{"compound": "bare monoclinic HfO2(-111)", "system": "one impact of a neutral 5 eV H atom, incident along the normal, on a line that passes 0.80 Å from O 1.2 Å below the top and 1.59 Å from Hf 1.2 Å below the top, slab at 0 K, at the moment of the greatest force on the projectile", "method": "PBEsol on r2SCAN geometries", "remark": "not checked against measurements; one trajectory, not a mean", "system potential energy measured from that of the unperturbed target and the free projectile [eV]": 3.73}
{"compound": "amorphous In-Zn oxide (In:Zn = 1:2)", "system": "O atom (bonded to 1 In and 3 Zn; 3.26 Å from the defect) at interstitial H (charge -1; as H on metal; nearest metals Zn at 1.7 Å, In at 2.0 Å, Zn at 2.7 Å, In at 2.8 Å and Zn at 2.9 Å)", "method": "r2SCAN meta-GGA", "remark": "such values missed their lab check; a learned potential made the glass; usually not the lowest form at this charge; includes a lasting rearrangement of the glass", "¹⁷O quadrupolar coupling constant C_Q [MHz]": -2.61, "electric-field-gradient (EFG) asymmetry η": 0.60}
{"compound": "clean (110) surface of GaSb", "system": "reaction Al(CH3)3(g) → Al(CH3)2* + CH3* (dissociative adsorption; Al(CH3)2 goes to the Sb atom and CH3 to the Ga atom) at two bonded surface atoms (bare Ga and bare Sb), 1.58 nm² supercell", "method": "transition-state theory on HSE06-D3(BJ)//r2SCAN+rVV10", "remark": "r2SCAN+rVV10 missed its lab check on barriers", "log10 of the gas-surface reaction rate in s⁻¹ per free site at a reactant gas pressure of 1 Torr and 550 °C": 4.6, "log10 of the gas-surface reaction rate in s⁻¹ per free site at a reactant gas pressure of 1 Torr and 700 °C": 3.9, "log10(k/s⁻¹) from the adsorbed state at 400 °C": 11.6, "log10(k/s⁻¹) from the adsorbed state at 550 °C": 11.8, "log10(k/s⁻¹) from the adsorbed state at 700 °C": 11.9}
{"compound": "α-cristobalite SiO2(101) with 4.9 NH2 per nm²", "system": "etch step (*O)2Si(OH)2 + H2O(g) + H2O(g) → (*O)Si(OH)3 + *OH + H2O(g) (H2O breaking the Si-O back bond, with a second H2O as the proton's relay; once the site has reacted with 1 H2O), 1.63 nm² cell", "method": "RPBE//r2SCAN+rVV10", "remark": "not checked against measurements; a better way to the gas may need less; the surface is metastable, as it has a lower form", "energy required to desorb the volatile reaction product [eV]": 0.34}
{"compound": "anatase TiO2", "space_group": "I41/amd", "system": "Cu on Ti's site, net spin 5 μB at charge +2 and 4 μB at charge +1", "method": "HISS", "remark": "the same atoms are lower as another defect; a lower electronic state was found; such values missed their lab check", "PL band width W(0 K) for electron capture by the +2 state [eV]": 0.49}
{"compound": "dicobalt hexacarbonyl tert-butylacetylene adsorbed on bare β-Si3N4(0001)", "system": "intact molecule, surface coverage 0.67 nm^-2", "method": "HSE06-D3//r2SCAN+rVV10", "remark": "not checked against measurements; partly dissociated, with a bond stretched by over 18%; the surface is metastable, as it has a lower form; at best metastable, as a reacted form is lower in r2SCAN+rVV10; a bond of the surface opens", "E_ad (negative values indicate attraction to the surface) [eV]": -8.38}
{"compound": "wurtzite AlN", "space_group": "P63mc", "system": "Hf on Al's site next to O on N's site, charge -1, spin 1/2, about Cs symmetry, nucleus: N with 4 Al at 1.88 to 1.92 Å, 3.53 Å from the atom with the most spin, mean of 2 alike", "method": "PBEsol on HSE06 geometries", "a_iso(¹⁴N) [MHz]": 13.6, "axial part b of the ¹⁴N hyperfine interaction (A∥ = a_iso + 2b) [MHz]": 0.96, "¹⁴N nuclear quadrupole coupling constant [MHz]": 0.21, "∫(ρ↑ − ρ↓) dV over the atom's Voronoi cell [electrons]": 0.033}
{"compound": "amorphous In-Ga-Zn oxide (In:Ga:Zn = 1:3:6)", "system": "O atom (bonded to 4 Zn at 1.92 to 2.01 Å), defect-free, quenched sample 5", "method": "HSE06 on r2SCAN geometries", "remark": "such values missed their lab check; a learned potential made the glass", "¹⁷O quadrupolar coupling constant C_Q [MHz]": 1.15}
{"compound": "amorphous indium-gallium oxide (2:1 In:Ga)", "system": "O atom (bonded to 2 In and 2 Ga; to 1 In and 2 Ga without the defect; 2.73 Å from the defect) at interstitial H (charge -1; as a hydroxyl; nearest metals Ga at 2.5 Å, In at 2.5 Å, In at 2.9 Å, In at 2.9 Å and Ga at 2.9 Å)", "method": "r2SCAN meta-GGA", "remark": "such values missed their lab check; a learned potential made the glass; metals trap two of the electrons, and in HSE06 such forms are almost never as stable as charge +1; includes a lasting rearrangement of the glass", "¹⁷O quadrupolar coupling constant C_Q [MHz]": -2.03, "electric-field-gradient (EFG) asymmetry η": 0.66}
{"compound": "a free-standing (111) film of 5 cation layers cut from cubic (Fm-3m) ZrO2", "system": "at +3% biaxial strain, bare, held to its symmetry", "method": "r2SCAN+rVV10", "remark": "not checked against measurements; keeps its phase only while its symmetry is held; the k-mesh can miss a band edge", "mean ionization potential (IP) of the top and bottom surfaces [eV]": 6.90, "electron affinity χ (two-surface average) [eV]": 2.95, "calculated energy gap (counting any surface states) [eV]": 3.9}
{"compound": "tetragonal TiSrO3", "space_group": "I4/mcm", "system": "molybdenum substituting for titanium, overall spin moment 1 μB when the defect charge is +1, 2 μB when it is 0", "method": "r2SCAN meta-GGA", "remark": "depends on the cell's size; may include a distortion of the host itself; such energies were too low in their lab check", "Franck-Condon photoionization energy for electron release from charge 0 [eV]": 0.82, "vertical photoluminescence energy for hole capture at charge 0 [eV]": 1.48}
{"compound": "Ni3Si", "space_group": "Pm-3m", "system": "osmium substituting for silicon, Δμ_i ≤ 0 and vacancy E_f ≥ 0 as the only bounds on the rich limits, no limits from other compounds", "method": "optB86b-vdW on r2SCAN geometries", "remark": "not checked against measurements", "defect formation energy of dissolved Os, Ni-rich chemical potentials, bulk Os reference [eV]": 1.25, "defect formation energy of dissolved Os, Si-rich chemical potentials, bulk Os reference [eV]": 3.06}
{"compound": "Ga dangling bond (backed by two As and one O) with added Cl near the interface of Al2O3 on Ga-terminated GaAs(001)", "system": "0.7 Å into the GaAs from interface 1, its upper cation-terminated (001) face against Al2O3", "method": "r2SCAN meta-GGA", "remark": "one site in one model; the site was built around H, so may be tight; a lower structure may be missing; the passivant also bonds to other atoms; not checked against measurements", "binding energy of Cl relative to a free Cl atom (positive if bound), charge state 0 before and after binding [eV]": 3.64, "Cl binding energy E_b (free-atom reference, E_F at the GaAs VBM, positive = bound) [eV]": 2.87, "chlorine binding energy referenced to the isolated atom (Fermi energy at the center of the GaAs bandgap, positive if favorable) [eV]": 3.29, "energy released on binding a free Cl atom with the Fermi level at the bottom of the GaAs conduction band [eV]": 3.64}
{"compound": "amorphous gallium-zinc oxide (1:5 Ga:Zn)", "system": "O atom (bonded to 4 Zn; 3.28 Å from the defect) at an O vacancy (charge +2; the missing O was bonded to 1 Ga and 3 Zn; nearest metals Ga at 2.0 Å, Zn at 2.1 Å, Zn at 2.6 Å, Zn at 2.7 Å and Ga at 3.2 Å)", "method": "HSE06 on r2SCAN geometries", "remark": "such values missed their lab check; a learned potential made the glass", "¹⁷O quadrupolar coupling constant C_Q [MHz]": -2.30}
{"compound": "isolated neutral Tc–Re atom pair", "system": "pair energy minus the sum of the isolated-atom energies, lowest state found", "method": "scalar-relativistic LDA", "remark": "not checked against measurements", "interaction energy at a separation of 0.35 Å [eV]": 10712.2, "interaction energy at a separation of 0.4 Å [eV]": 7332.3, "interaction energy at a separation of 0.45 Å [eV]": 5104.4, "interaction energy at a separation of 0.5 Å [eV]": 3593.9, "interaction energy at a separation of 0.6 Å [eV]": 1915.1, "interaction energy at a separation of 0.7 Å [eV]": 1091.7}
{"compound": "aqueous cleavage of the Si-Si bond of Si(OSiH3)2(SiH3)-SiH3 (a cluster model of silicon under its native oxide) by F⁻", "system": "associative alternative to the lowest reaction path identified, at 1 M etchant with 3 more explicit waters", "method": "ωB97M-V/C-PCM//B3LYP-D4", "remark": "this method missed its lab check; rough, as a constrained structure stands in for a saddle", "activation free energy at 25 °C (largest rise from the reactants or any earlier minimum) [kJ/mol]": 58.4}
{"compound": "P-doped silica glass (PSG, atomic P/Si = 1/8, Si32P4O74 supercell)", "system": "reaction P=O + H2 → P(H)-OH of one molecule with one P=O bond, at one 1.46 Å bond picked for a low transition state, with the attacked P bonded to 4 O, and the double bond's O to 1 P, before the molecule comes", "method": "r2SCAN+rVV10", "remark": "the glass is a bond-switching model", "Bader charge on the attacked P atom [e]": 3.77, "atoms-in-molecules (AIM) charge of the double bond's oxygen [e]": -1.48}
{"compound": "amorphous InGaZnO4 (cooled at 3 K/ps)", "system": "Zn atom (with a share of the trapped electrons; neighbours O at 2.06 and 2.08 Å; nearest metal Zn at 2.53 Å; 1.34 Å from the defect) at an O vacancy with one H 3.4 Å away (charge -1; as H on metal; the missing O was bonded to 2 Ga and 2 Zn; the metals nearest to the vacant site are Zn at 1.3 Å, Zn at 1.6 Å, Ga at 2.3 Å, In at 2.8 Å and Ga at 3.2 Å)", "method": "LAK ΔSCF on r2SCAN geometries", "remark": "not checked against measurements; a learned potential made the glass; it may ionize in a larger cell; metals trap two of the electrons, and in HSE06 such forms are almost never as stable as charge +1; without the cell's charged background, about 0.2 eV higher per unit of positive charge", "XPS chemical shift ΔE_b of the Zn 2p level relative to its mean in the defect-free film [eV]": 0.00}
{"compound": "Si(110) with an overlayer of SiO2", "system": "O atom (bonded to 2 Si at 1.61 to 1.62 Å with an angle of 138°; 2.2 Å from the defect's centre; 1.8 Å into the amorphous SiO2 from the interface) at a Si dangling bond (backed by two O and one Si) with added Cl (charge 0; 1.8 Å into the amorphous SiO2 from the interface) in a stack", "method": "HSE06 hybrid DFT", "remark": "one small model of the interface", "q_IAO(O) in the ground state [e]": -0.91}
{"compound": "amorphous In2O3", "system": "In atom (bonded to 5 O; 3.87 Å from the defect) at interstitial H (charge -1; as H on metal; nearest metals In at 1.9 Å, In at 2.0 Å, In at 2.8 Å, In at 3.0 Å and In at 3.3 Å)", "method": "r2SCAN meta-GGA", "remark": "such values missed their lab check, which had only other elements; a learned potential made the glass; usually not the lowest form at this charge; the sign means little, as η is near 1", "¹¹⁵In NQCC (C_Q) [MHz]": -149, "electric-field-gradient (EFG) asymmetry η": 0.90}
{"compound": "a single Ir adatom on Ir(111) with a quarter monolayer of C", "method": "RPBE", "remark": "not checked against measurements; the added element's arrangement is assumed", "minimum activation energy for surface diffusion by hopping [eV]": 1.584}
{"compound": "insertion channel of the gas-phase SiHCl + TiCl4 reaction leading to Ti(SiHCl2)Cl3", "method": "collision theory for hard spheres 5 Å across", "remark": "not checked against measurements; no saddle was found, and the real rate may be far lower; may be far slower at low pressure", "log10 k_∞ at 100 °C (upper limit, k_∞ in cm³ molecule⁻¹ s⁻¹)": -9.5, "log10 k_∞ at 200 °C (upper limit, k_∞ in cm³ molecule⁻¹ s⁻¹)": -9.4, "log10 k_∞ at 300 °C (upper limit, k_∞ in cm³ molecule⁻¹ s⁻¹)": -9.4, "log10 k_∞ at 400 °C (upper limit, k_∞ in cm³ molecule⁻¹ s⁻¹)": -9.4}
{"compound": "ScAl3", "space_group": "Pm-3m", "system": "randomly located boron interstitial defects (B_i), concentration of 2.9 per 100 host sites", "method": "DFT (PBEsol)", "D_calc [g/cm^3]": 3.06, "volume dilatation referred to a perfect lattice of as many sites (uncertain by no less than 0.5 percentage points) [%]": 1.9}
{"compound": "ordered AlSb0.5As0.5", "space_group": "P-4m2", "system": "iron substituting for aluminum, chemically ordered alloy", "method": "HSE06 hybrid DFT", "remark": "this charge state isn't settled", "nearest-neighbour Fe–As distance, charge state +1 [angstrom]": 2.45, "Fe dopant offset from the lattice site at q = +1 [angstrom]": 0.15, "nearest-neighbour Fe–As distance, charge state 0 [angstrom]": 2.47, "Fe dopant offset from the lattice site at q = 0 [angstrom]": 0.11, "nearest-neighbour Fe–As distance, charge state -1 [angstrom]": 2.49, "Fe dopant offset from the lattice site at q = -1 [angstrom]": 0.11}